Simulation summary

With DFT (PBEsol), we obtain for Sr2Mn3As2O2 (space group I4/mmm) a magnetization M of 0.79 μ_B/atom.

Calculations on the (0 0 1) facet of ScIrO4 (space group No. 14) (7.0 Å thick film) with HISS (remark: doubtful: it includes the strain energy of another functional's geometry) yield a surface energy γ of 1.27 J/m².

Calculations on Bi2SO6 (space group No. 15) with HSE06 hybrid DFT yield a calculated largest spacing between adjacent energy levels near the Fermi level of 4.058 eV and a calculated gap between the highest occupied and lowest unoccupied levels of 4.058 eV.

Calculations on the (10-10) facet of Cd3SSe2 (space group No. 186) (11.0 Å thick film) with DFT (PBEsol) yield an ionisation energy of 5.69 eV.

Calculations on Cd substituting for Au in La2Ni4AuSb3 (space group P-4m2) (1 in 4) with SOGGA yield an electronic density of states near the Fermi level (within about 0.4 eV) of 0.574 states/eV per atom.

Calculations on the point defect V_Pt^0 in BaPtGa3 (space group No. 107) (25-atom simulation cell, with respect to the elemental phases) with r2SCAN meta-GGA yield a formation energy E_f of 2.32 eV.

With GAM, we obtain for the (1 0 0) facet of ordered Hg0.4Zn0.6S (space group No. 44) (7.8 Å thick film) an ionisation energy of 6.02 eV.

With r2SCAN+rVV10, we obtain for Co substituting for Cu (site 1 of 2) in Cu3SbS4 (space group Pmn21) (1 in 12) (remark: doubtful: it includes the strain energy of another functional's geometry) an energy of substitution of 0.46 eV.

With DFT (PBEsol), we obtain for the (100) surface of CeRuSiH (space group P4/nmm) (8.3 Å film) a surface energy γ of 1.88 J/m².

With r2SCAN meta-GGA, we obtain for the point defect Mn_Cr in Cr2Hf2C3 (space group No. 2) (site fraction 1/10) an electronic density of states near the Fermi level (within about 0.4 eV) of 0.455 states/eV per atom, a spin polarization around the Fermi energy of 15.63 %, a total magnetization of the cell of 7.899 μB and a maximum spin magnetic moment on a single atom of 1.896 μB.

Calculations on NiRh3Al8 (space group No. 221) with vdW-DF-cx (remark: doubtful: it includes the strain energy of another functional's geometry) yield a ΔH_mix relative to RhAl2 (Fm-3m) and NiAl2 (Fm-3m) of 6.117 meV atom⁻¹.

Calculations on the (1 1 0) facet of ordered CoGe0.2Si0.8 (space group No. 83) (18.1 Å thick film) with DFT (PBEsol) yield a work function of 4.65 eV.